With DFT-HSE06, we obtain for Fe$_{\mathrm{Y}}$ in bixbyite Y$_2$O$_3$ (yttrium site having 6 oxygen neighbours, mean distance 2.28 Å, excess of spin-up over spin-down worth 4 μB at charge -1 and 3 μB at charge -2, charge -1 relaxed to a metastable form) a (-1/-2) defect level above the top of the valence band of 5.17 eV and a (-1/-2) defect level below the bottom of the conduction band of 0.49 eV.

Calculations on the Lu$_{\mathrm{Hf}}$–Y$_{\mathrm{Hf}}$ pair in monoclinic HfO$_2$ (most favourable atomic arrangement for each defect charge) with DFT-HSE06 (remark: the pair may not be bound; its two charges lie on unlike sites or axes; not checked against measurements) yield a (0/-2) defect level above the top of the valence band of 1.13 eV, a ∂(ε(0/-2) − E$_{VBM}$)/∂P of 5 meV/GPa and a shift per unit pressure of the (0/-2) trap depth measured from the conduction band edge, E$_C$ − E$_T$ of -5 meV/GPa.

With G₀W₀@r2SCAN + r2SCAN relaxation energies, we obtain for F$_{\mathrm{N}}$ in sinoite (Si$_2$ON$_2$) (remark: the host's gap may be too narrow; the carriers probably lie mostly on the host's atoms; not converged with the cell's size; not checked against measurements) a (0/-2) defect level above the top of the valence band of 5.39 eV.

Calculations on P on Al's site in wurtzite AlN in P63mc (net spin 0 μB at charge 0 and 1 μB at charge -1) with DD-r2SCAN (remark: one charge is never the lowest (negative U)) yield a (0/-1) defect level above the top of the valence band of 5.36 eV and a (0/-1) defect level below the bottom of the conduction band of 1.28 eV.

Calculations on W$_{\mathrm{i}}$ in zinc-blende GaAs in F-43m, #216 (total magnetization (μB): 3 for q = +3, 2 for q = +2) with DFT-HSE06 yield a (+3/+2) defect level above the top of the valence band of 0.02 eV and a (+3/+2) defect level below the bottom of the conduction band of 1.33 eV.

Calculations on the Au$_{\mathrm{Si}}$–Ge$_{\mathrm{Si}}$ pair in c-Si (total magnetization (μB): 2 for q = +1, 3 for q = 0) with DFT-HSE06 (remark: the spin is unsure) yield a (+1/0) defect level above the top of the valence band of 0.25 eV and a (+1/0) defect level below the bottom of the conduction band of 0.89 eV.

Calculations on the Sn$_{\mathrm{In}}$–V$_{\mathrm{In}}$ pair in ZB InP (most favourable atomic arrangement for each defect charge) with DD-r2SCAN yield a (-1/-2) defect level above the top of the valence band of 0.75 eV, a ∂(ε(-1/-2) − E$_{VBM}$)/∂P of -30 meV/GPa and a shift per unit pressure of the (-1/-2) trap depth measured from the conduction band edge, E$_C$ − E$_T$ of 118 meV/GPa.

Calculations on N$_{\mathrm{O}}$ in baddeleyite (ZrO$_2$) (oxygen site having 3 zirconium neighbours, mean distance 2.09 Å, excess of spin-up over spin-down worth 1 μB at charge +2 and 0 μB at charge +1, charge +2 relaxed to a metastable form) with DFT-r2SCAN (remark: one charge is never the lowest (negative U); this method missed its lab check) yield a (+2/+1) defect level above the top of the valence band of 0.97 eV and a (+2/+1) defect level below the bottom of the conduction band of 3.18 eV.

Calculations on the O$_{\mathrm{C}}$–Sc$_{\mathrm{Si}}$ pair in 4H-SiC (most favourable atomic arrangement for each defect charge) with DD-r2SCAN (remark: not checked against measurements) yield a (0/-1) defect level above the top of the valence band of 2.78 eV, a ∂(ε(0/-1) − E$_{VBM}$)/∂P of 9 meV/GPa and a shift per unit pressure of the (0/-1) trap depth measured from the conduction band edge, E$_C$ − E$_T$ of -6 meV/GPa.

With G₀W₀@r2SCAN + r2SCAN relaxation energies, we obtain for Ir$_{\mathrm{Ti}}$ in rhombohedral BaTiO$_3$ in R3m, #160 (remark: spin-orbit coupling matters here, and is left out; less sure for a partly filled d or f shell; a charge may not be stable; the host's gap is unsure; not converged with the cell's size; not checked against measurements) a (0/-1) defect level above the top of the valence band of 1.90 eV.

With r2SCAN+rVV10 with HSE06 band edges, we obtain for Ta$_{\mathrm{Zn}}$ in tetragonal MgZnSe$_2$ in P-4m2, #115 (ordered alloy) (remark: spin-orbit coupling matters here, and is left out; less sure for a partly filled d or f shell; the host's gap may be too narrow) a (+2/+1) defect level above the top of the valence band of 1.24 eV and a (+2/+1) defect level below the bottom of the conduction band of 1.70 eV.

Calculations on Nb$_{\mathrm{Al}}$ in monoclinic ScAl$_7$N$_8$ in Cm, #8 (ordered compound, not a random alloy, Wyckoff site 2a, 4 × N at d$_{avg}$ = 1.91 Å) with DD-RSH-CAM (remark: less sure for a partly filled d or f shell; a charge may not be stable) yield a (-1/-2) defect level above the top of the valence band of 5.92 eV and a (-1/-2) defect level below the bottom of the conduction band of 0.08 eV.